Simulation summary

We ran LAK + Landauer transport on the C11b WSi2 grain boundary (asymmetric, 60°, planes (-9 3 4)/(-5 -1 20)) (remark: the same calculation in r2SCAN missed its lab check on pure metals' clean boundaries; a form of nearly equal energy has another resistance; sensitive to the cell, as the crystal has few channels) and found that its area-normalized resistance is 15.5 fΩ m², its average reflection probability R for electrons incident from the (-9 3 4) grain is 66.6 %, its average reflection probability R for electrons incident from the (-5 -1 20) grain is 70.2 % and its Landauer G/A is 0.04425 ×10¹⁵ S/m².
When the fcc Ir(111)/B (12.1 atoms/nm²)/fcc Ir(111) interface (layers from bottom to top, close-packed rows in parallel, the two leads related by a twin) is calculated with LAK + Landauer transport (remark: the same calculation in r2SCAN missed its lab check on sharp joins of pure metals; an idealized interface), the area-normalized resistance is 1.07 fΩ m², the average reflection probability R is 66.5 % and the Landauer G/A is 0.6215 ×10¹⁵ S/m².
When the Σ25 (534)[11-2] symmetric tilt grain boundary in bcc W is calculated with r²SCAN + Landauer transport (remark: this method missed its lab check), the area-normalized resistance is 1.31 fΩ m², the average reflection probability R is 52.3 % and the Landauer G/A is 0.4006 ×10¹⁵ S/m².
When the asymmetric 52.2° grain boundary (3 -4 0)/(2 -11 10) (Σ75) in fcc Al is calculated with PBEsol + Landauer transport (remark: the same calculation in r2SCAN missed its lab check), the area-normalized resistance is 0.382 fΩ m², the average reflection probability R for electrons incident from the (3 -4 0) grain is 35.8 %, the average reflection probability R for electrons incident from the (2 -11 10) grain is 35.6 % and the Landauer G/A is 0.9338 ×10¹⁵ S/m².
When the C49 ZrSi2(001) / 7 atomic planes of N-terminated rock-salt TiN(111) / C49 ZrSi2(001) junction (layers given from bottom to top, coincidence supercell of 4:15:4 surface cells, strain ≤ 3.8%, close-packed directions rotated by 5° then 5° from one crystal to the next) is calculated with r²SCAN + Landauer transport (remark: this method missed its lab check on sharp joins of pure metals; an idealized interface; may not be converged; a lower structure may exist), the area-normalized resistance is 8.38 fΩ m², the average reflection probability R is 76.1 % and the Landauer G/A is 0.09073 ×10¹⁵ S/m².
We ran LAK + Landauer transport on the asymmetric 87° grain boundary (1 -1 4)/(-1 1 -1) in L10 TiAl (remark: the same calculation in r2SCAN missed its lab check on pure metals' clean boundaries; a form of nearly equal energy has another resistance; without spin, though a magnetic state lies lower) and found that its area-normalized resistance is 1.78 fΩ m², its average reflection probability R for electrons incident from the (1 -1 4) grain is 57.1 %, its average reflection probability R for electrons incident from the (-1 1 -1) grain is 60.9 % and its Landauer G/A is 0.3314 ×10¹⁵ S/m².
When an N-terminated rock-salt TiN(111) barrier layer of 7 atomic planes between fcc Al(111) leads (layer sequence from the bottom, maximum strain of 3.7%, close-packed rows unrotated, leads aligned with each other) is calculated with r²SCAN + Landauer transport (remark: this method missed its lab check on sharp joins of pure metals; an idealized interface), the area-normalized resistance is 2.53 fΩ m², the average reflection probability R is 77.3 % and the Landauer G/A is 0.3053 ×10¹⁵ S/m².
When the Σ5 (670)/(9-20)[001] asymmetric tilt grain boundary in fcc Cu is calculated with PBEsol + Landauer transport (remark: the same calculation in r2SCAN missed its lab check), the area-normalized resistance is 0.194 fΩ m², the average reflection probability R for electrons incident from the (670) grain is 19.6 %, the average reflection probability R for electrons incident from the (9-20) grain is 17.0 % and the Landauer G/A is 0.9433 ×10¹⁵ S/m².
We ran LAK + Landauer transport on the Σ75 (7-51)[11-2] symmetric tilt grain boundary in CsCl-type RhAl (remark: the same calculation in r2SCAN missed its lab check on pure metals' clean boundaries) and found that its area-normalized resistance is 3.13 fΩ m², its average reflection probability R is 56.1 % and its Landauer G/A is 0.1792 ×10¹⁵ S/m².
We ran PBEsol+SOC + Landauer transport on the C11b MoSi2(110) / C11b WSi2(110) junction (listed from the bottom up, strained by up to 0.2%, close-packed rows parallel) (remark: the same calculation in r2SCAN missed its lab check on sharp joins of pure metals; an idealized interface; sensitive to the cell, as the crystal has few channels) and found that its area-normalized resistance is 1.49 fΩ m², its average reflection probability for electrons incident from the lower MoSi2 is 11.5 %, its R̄ for electrons incident from the upper WSi2 is 20.2 % and its Landauer G/A is 0.1064 ×10¹⁵ S/m².
When the fcc Rh(111) / Si-terminated fluorite CoSi2(111) junction (bottom-up sequence, lattice matching 13:7 (surface cells), largest strain 1.3%, in-plane rotation of close-packed rows 5° per successive crystal) is calculated with LAK + Landauer transport (remark: the same calculation in r2SCAN missed its lab check on sharp joins of pure metals; an idealized interface), the area-normalized resistance is 1.91 fΩ m², the average probability that an electron coming from the lower Rh is reflected is 83.6 %, the R̄ for electrons incident from the upper CoSi2 is 55.7 % and the Landauer G/A is 0.3643 ×10¹⁵ S/m².
When the C54 TiSi2(001) / C11b WSi2(110) junction (listed from the bottom up, strained by up to 2.7%, close-packed rows parallel, with a the shortest axis and c the longest) is calculated with PBEsol+SOC + Landauer transport (remark: the same calculation in r2SCAN missed its lab check on sharp joins of pure metals; an idealized interface; sensitive to the cell, as the crystal has few channels), the area-normalized resistance is 8.63 fΩ m², the average reflection probability for electrons incident from the lower TiSi2 is 86.2 %, the R̄ for electrons incident from the upper WSi2 is 45.7 % and the Landauer G/A is 0.07644 ×10¹⁵ S/m².